First-principles data

| formula | symmetry | system | theory | remark | result |
|---|---|---|---|---|---|
| O3 adsorbed at the fluorinated (-111) face of monoclinic ZrO2, 18.0 F per square nanometre | - | intact molecule, surface coverage 0.75 nm^-2 | rev-vdW-DF2//r2SCAN+rVV10 | not checked against measurements; the surface is metastable, as it has a lower form | E_slab+ads − E_slab − E_ads,free -0.33 eV |
| reaction of [Hg(H2O)6]²⁺ with NH2OH in water to give [Hg(NH2OH)(H2O)5]²⁺ and H2O | - | ligand, in any protonation state: hydroxylamine | DLPNO-CCSD(T)/CBS//B3LYP-D4 plus ωB97M-V/SMD solvation with no outer waters | the same calculation in ωB97M-V/SMD missed its lab check; the method's mean absolute error on like measurements is 9.5 log units | log10 of the association constant at 25 °C 6.6 |
| clean RuAl(110) | - | C atom (in C2H5; bonded to 3 H and C, and to Ru of the surface) of reacted ZnEt2 (split into C2H5Zn (on Ru) and C2H5 (on Ru)), surface coverage 1.00 nm⁻² | PBEsol ΔSCF on r2SCAN+rVV10 geometries | its lab check passed, but had no case like this; other products may be lower | C 1s core-level binding energy (CLBE, Fermi-level reference, aligned to one measured peak) 285.13 eV |
| a-SiC:H with 42 at.% H (modeled as Si40C44H60) | - | reaction Si-CH3 + HF → Si-F + CH4 of one molecule with one Si-CH3 bond, at one 1.88 Å bond picked as typical, with the attacked Si bonded to 1 H and 3 C, and the leaving C to 3 H and 1 Si at angles of 109°, 111° and 115° to the bond, with the molecule beside it, before it reacts | r2SCAN+rVV10 | the glass is a bond-switching model | Bader charge on the attacked Si atom 2.74 e; atoms-in-molecules (AIM) net charge of the leaving carbon -0.76 e; net Bader charge on the reacting molecule's F -0.80 e; AIM charge on the hydrogen atom being transferred 0.70 e |
| extra H atom at an interstitial site in a stack of amorphous HfO2 between Ti3AlC(001) electrodes | - | distance 9.2 Å to the electrode's outermost atomic plane, interface 1, in the a-HfO2 layer, 7.2×10¹³ cm⁻² | LAK | one site in one model | formal charge state of the defect at the electrode's EF -1 e; number of electrons transferred from the defect to the electrode (Bader) -0.13; Q_Bader(H) -0.62 e |
| pristine Mo(110) | - | Cl atom (bonded to Si; one of 2 alike) of intact adsorbed Si2Cl6, surface coverage 0.89 nm⁻² | PBEsol ΔSCF on r2SCAN+rVV10 geometries | not checked against measurements; at best metastable, as a reacted form is lower; a charge-transfer final state, so the main line may lie higher | ΔBE(Cl 2p3/2) vs. Cl bonded to Si in Si2Cl6(g) (adsorbate-free surface work function Φ added) -1.28 eV |
| 180° domain wall on (100) in ferroelectric orthorhombic Pca2_1 Hf0.5Zr0.5O2 with Al substituted for Hf at the wall | - | wall preserving the tetragonal pattern and polar-layer registry, alternating cation layers stacked along c, defect of charge -1 at (0, 0, 0) in the nonpolar parent cell, one per 51 Å² of wall, oxygen shifting only within its metal tetrahedron as the wall advances | r2SCAN on r2SCAN+rVV10 geometries | not checked against measurements; depends on the cell's width | domain-wall propagation barrier in the absence of the defect, at equal wall area 0.292 eV |
| gas-phase reaction [SbBr3]2 → 2 SbBr3 | - | - | ωB97M-V//PBE0-D3(BJ) | not checked against measurements; the dimer is a loose pair | enthalpy of dissociation at 298 K 28.2 kJ mol⁻¹; reaction Gibbs energy, ΔrG, at T = 298 K and p = 1 bar -19 kJ mol⁻¹; reaction Gibbs energy, ΔrG, at T = 500 K and p = 1 bar -57 kJ mol⁻¹; reaction Gibbs energy, ΔrG, at T = 700 K and p = 1 bar -94 kJ mol⁻¹ |
| a-SiO2 with an OH site density of 4.1 sites/nm² | - | reaction O-H* + Ru(EtCp)2 → O-Ru(EtCp)* + EtCpH (Ru(EtCp)2 = bis(ethylcyclopentadienyl)ruthenium) at a full inhibitor layer of butyl(dimethylamino)dimethylsilane (bound by SiMe2(nBu)(NMe2) + H* → SiC6H15* + C2H7N; 2.1 per nm²), less one molecule per cell,, slab cell with a surface area of 1.45 nm² | r2SCAN+rVV10 | not checked against measurements; one patch of a glass that a learned potential made; the slab has a lower form | ΔEr for forming the adsorbed products from the non-interacting reactants 0.44 eV |
| 3C-SiC (space group F-43m) doped with 1.5×10²¹ cm⁻³ Ga occupying 3.12% of the C sites | - | periodic dopants in charge state q = 0, undoped lattice parameters from r2SCAN, w/o SOC | TASK on r2SCAN geometries | not checked against measurements; the valence band edge is ill-defined | calculated mean energy of the majority-spin Ga p level in the gap (above the valence band edge) 0.83 eV; calculated bottom of the majority-spin Ga p level in the gap (above the valence band edge) 0.48 eV; calculated top of the majority-spin Ga p level in the gap (above the valence band edge) 1.09 eV; fractional occupation of the in-gap Ga p level in the majority spin channel 100 %; share on Ga of the majority-spin Ga p level in the gap 30 % |
| bare W(110) surface | - | reaction SiMe(NMe2)3 → SiMe(NMe2)2* + NMe2* (SiMe(NMe2)3 = tris(dimethylamino)(methyl)silane), slab cell with a surface area of 1.13 nm² | rev-vdW-DF2//r2SCAN+rVV10 | not checked against measurements | adsorbed-product state energy with respect to the isolated reactants (with annealing of the surface) -3.42 eV |
| Ir | Fm-3m | H-O pair (interstitial H and O off-centre on a vacant Ir site), 108-site supercell, 4.22 Å apart, sharing no host neighbours, H beside 6 Ir, O beside 3 Ir | DFT (r2SCAN) | - | V_rel(pair) − ΣV_rel(isolated defects) 0.1 Å³; maximum displacement d_max of the host atoms 0.11 Å; Bader charge on H 0.00 e; nearest H–Ir separation 1.86 Å; Bader charge on O -0.79 e; nearest O–Ir separation 2.00 Å |
| α-gallium nitride | - | Li atom occupying a Ga lattice site, total magnetic moment 2 μB for q = 0 and 1 μB for q = -1 | hybrid DFT (HSE06) | the carrier changes its orbital on the way; from an extrapolated curve; such barriers missed their lab check, and real ones can be far lower | nonradiative electron capture barrier in the Marcus approximation, charge state 0 before capture 1.86 eV; classical barrier to hole trapping by the defect in charge state -1, from configuration-coordinate curves 0.01 eV; activation barrier for capture of a hole at charge -1, Marcus model 0.00 eV |
| the reaction CH3C(CH)CH3* → CH3C(C)CH3* + H* on Ru(10-11) | - | - | rev-vdW-DF2 | - | length of the breaking C-H bond in the transition state 1.56 Å; ν_imag of the transition state (magnitude, slab frozen) 778 cm⁻¹; net Bader charge of the adsorbate at the transition state -0.43 e; ZPE correction to the forward barrier -0.08 eV |
| NH2 adsorbed on bare Cu(111) | - | coverage 1.14 per nm², intact | RPBE | - | minimum N-Cu distance between adsorbate N and surface Cu 2.00 Å |
| a free-standing (010) film of 6 cation layers cut from monoclinic (P21/c) HfO2 | - | with 1 × (O replaced by NH) on each face per 26 Å² cell | r2SCAN on r2SCAN+rVV10 geometries | not checked against measurements | γ_surf (mean of both faces, relative to the crystal and free NH3 and H2O at 0 K) 2.24 J/m2; ΔE vs. bulk m-phase (P21/c) and free NH3 and H2O at 0 K 614.0 meV per cation; substitution energy relative to the clean slab, per O replaced by NH, with NH3 as reactant and H2O as by-product (negative if exothermic) 1.113 eV |
| an O vacancy in amorphous In-Ga-Zn oxide (In:Ga:Zn = 1:3:6) | - | 154-atom sample no. 6 | r2SCAN + transition-state theory | a learned potential made the glass; not checked against measurements; corrected for the glass's own relaxation | log10 diffusion coefficient (cm²/s) of the defect with charge +2 at T = 100 °C -21.6; log10 diffusion coefficient (cm²/s) of the defect with charge +2 at T = 200 °C -17.7; log10 diffusion coefficient (cm²/s) of the defect with charge +2 at T = 300 °C -15.1; log10 diffusion coefficient (cm²/s) of the defect with charge +2 at T = 400 °C -13.3 |
| amorphous In-Ga-Zn-O (In:Ga:Zn = 5:1:6) | - | O atom (of a hydroxyl; neighbours Zn at 1.94 Å (which has 4 O), Zn at 2.22 Å (5 O), In at 2.26 Å (6 O); H at 0.991 Å; 0.99 Å from the defect) at interstitial H (charge +1; as a hydroxyl; nearest metals Zn at 2.2 Å, Zn at 2.3 Å, Zn at 2.4 Å, In at 2.8 Å and In at 2.9 Å) | HSE06 on r2SCAN geometries | such values missed their lab check; a learned potential made the glass; the sign means little, as η is near 1 | electric quadrupole coupling constant C_Q of the O-17 nucleus 4.49 MHz; EFG asymmetry parameter η 0.94 |
| single gas-phase pair of neutral Sr and Au atoms | - | lowest electronic state found, unrestricted calculation | scalar-relativistic r2SCAN | - | net number of unpaired electrons at 0.35 Å 3; net number of unpaired electrons at 0.4 Å 3; net number of unpaired electrons at 0.45 Å 3; net number of unpaired electrons at 0.5 Å 3; net number of unpaired electrons at 0.6 Å 3; net number of unpaired electrons at 0.7 Å 3 |
| gas-phase dissociative electron attachment e⁻ + TiCp(OH)3 → Ti(OH)3⁻ + Cp | - | - | B2GP-PLYP-D3(BJ)//ωB97X-D3(BJ) | not checked against measurements | reaction threshold energy from thermochemistry at 0 K 2.93 eV |
| wurtzite-type ZnO with calcium substituted on 8.33% of the cation sites | - | (0001) film, εxx = εyy = -2%, single SQS cell (Zn44Ca4O48) | DFT-PBEsol | not checked against measurements | kt² 5.3 % |
| the gas-phase reaction Si(NMe2)3(OiPr) → SiH(NMe2)3 + Me2CO | - | - | r2SCAN-D4//PBE0-D3(BJ) | not checked against measurements | ΔH‡_298K for a single step 268.8 kJ mol⁻¹ |
| amorphous In-Ga-Zn-O (In:Ga:Zn = 4:2:3) | - | In atom (bonded to 6 O; 2.78 Å from the defect) at interstitial H (charge +1; as a hydroxyl; nearest metals Zn at 2.3 Å, Zn at 2.6 Å, Zn at 2.7 Å, In at 2.8 Å and In at 2.8 Å) | DFT (r2SCAN) | such values missed their lab check, which had only other elements; a learned potential made the glass | indium-115 quadrupolar coupling C_Q 158 MHz; EFG asymmetry parameter η 0.61 |
| an isolated pair of neutral Ar and Se atoms | - | lowest electronic state found, head-on collision, by centre-of-mass energy | scalar-relativistic ωB97M-V | not checked against measurements | classical turning point at 1000 eV 0.528 Å; classical turning point at 3000 eV 0.3535 Å |